First-principles data

gaseous Mo(CO)3(PH3)⁺, doublet, cation of: tricarbonyl(phosphine)molybdenum by ωB97M-V//ωB97X-D3(BJ) → electronic energy difference E(quartet) − E(doublet) 0.23 eV